Calculated properties

| formula | symmetry | system | method | remark | result |
|---|---|---|---|---|---|
| Mg2CuAl(110) | P4mm, No. 99 | 8.5 Å thick film | WC | - | DOS within ~0.2 eV of EF 0.442 states/eV per atom |
| Mg4NbRh5(110) | P4/mmm, No. 123 | 8.8 Å thick film | DFT-LDA | - | DOS within ~0.2 eV of EF 0.667 states/eV per atom |
| Mg4Ag3(100) | I4/mmm, No. 139 | 8.3 Å thick film | MS-PBEl | - | DOS within ~0.2 eV of EF 0.327 states/eV per atom |
| Nb2CuC | P63/mmc | (11-20) surface, 6.2 Å film | r2SCAN meta-GGA | - | DOS within ~0.2 eV of EF 0.736 states/eV per atom |
| Li3PrSb2 | P-3m1, No. 164 | - | r2SCAN meta-GGA | - | DOS within ~0.2 eV of EF 0.830 states/eV per atom; spin polarisation of the electronic states near the Fermi level 86.80 %; largest single-site spin moment (m_max) 2.240 Bohr magnetons |
| Na6CdGe2(010) | C2/m, No. 12 | 5.2 Å thick film | vdW-DF-cx | - | DOS within ~0.2 eV of EF 0.196 states/eV per atom |
| Ca2Rh6B(111) | Fm-3m, No. 225 | 4.7 Å thick film | BEEF-vdW | - | DOS within ~0.2 eV of EF 1.246 states/eV per atom |
| ZrNi2Si2 | P4/nmm | (100) surface, 7.6 Å film | OFR2 | - | DOS within ~0.2 eV of EF 0.589 states/eV per atom |
| Ti3VC2N2 | C2/m, No. 12 | - | HSE06 hybrid DFT | - | DOS within ~0.2 eV of EF 0.364 states/eV per atom |
| PdIn2(100) | Fddd, No. 70 | 8.2 Å thick film | vdW-DF-cx | - | DOS within ~0.2 eV of EF 0.403 states/eV per atom |
| WPt5Cu4 | P4/mmm | - | BEEF-vdW | - | DOS within ~0.2 eV of EF 0.716 states/eV per atom |
| Ru3CoAl4 | I4/mmm | (100) surface, 4.2 Å film | DFT (PBEsol) | - | DOS within ~0.2 eV of EF 1.237 states/eV per atom; spin polarisation of the electronic states near the Fermi level -33.07 %; largest single-site spin moment (m_max) 1.271 Bohr magnetons |
| IrCu | - | (110) thin film, thickness ≈ 8 Å, indexed as {110} in the underlying tetragonal cell, Ni substituted for the outermost Cu | r2SCAN meta-GGA | - | DOS within ~0.2 eV of EF 0.946 states/eV per atom; spin polarisation of the electronic states near the Fermi level -14.18 %; largest single-site spin moment (m_max) 0.793 Bohr magnetons |
| MgYRh | P-62m | (10-10) surface, 12.5 Å film | r2SCAN meta-GGA | - | DOS within ~0.2 eV of EF 0.424 states/eV per atom |
| Cr3GaC(110) | Cmcm, No. 63 | 5.4 Å thick film | r2SCAN meta-GGA | doubtful | DOS within ~0.2 eV of EF 0.516 states/eV per atom; spin polarisation of the electronic states near the Fermi level 8.41 %; largest single-site spin moment (m_max) 2.569 Bohr magnetons |
| V2IrC(11-20) | R3m, No. 160 | 5.6 Å thick film | HSEsol | - | DOS within ~0.2 eV of EF 0.572 states/eV per atom |
| Pd7Cu5(100) | C2/m, No. 12 | 10.8 Å thick film | r2SCAN meta-GGA | - | DOS within ~0.2 eV of EF 1.216 states/eV per atom |
| PdFeOTe | P4/nmm, No. 129 | - | rMS-RPBEl | - | DOS within ~0.2 eV of EF 0.555 states/eV per atom; spin polarisation of the electronic states near the Fermi level -20.71 %; largest single-site spin moment (m_max) 3.198 Bohr magnetons |
| Mg5In2Sn2(001) | C2/m, No. 12 | 6.2 Å thick film | HSE06 hybrid DFT | doubtful | DOS within ~0.2 eV of EF 0.360 states/eV per atom |
| CaPdAgZn | R3m | (11-20) surface, 6.6 Å film | r2SCAN meta-GGA | - | DOS within ~0.2 eV of EF 0.376 states/eV per atom |
| CaPtAl | P4/nmm, No. 129 | - | DFT (PBEsol) | - | DOS within ~0.2 eV of EF 0.513 states/eV per atom |
| La5CS4(110) | I4/m, No. 87 | 6.4 Å thick film | r2SCAN+SOC | - | DOS within ~0.2 eV of EF 0.514 states/eV per atom |
| CoPtNi2(110) | P4mm, No. 99 | 7.4 Å thick film | DFT (PBEsol) | - | DOS within ~0.2 eV of EF 1.422 states/eV per atom; spin polarisation of the electronic states near the Fermi level -63.03 %; largest single-site spin moment (m_max) 1.960 Bohr magnetons |
| TaNb3O8 | Immm | (001) surface, 10.5 Å film | HSE06 hybrid DFT | - | DOS within ~0.2 eV of EF 0.283 states/eV per atom |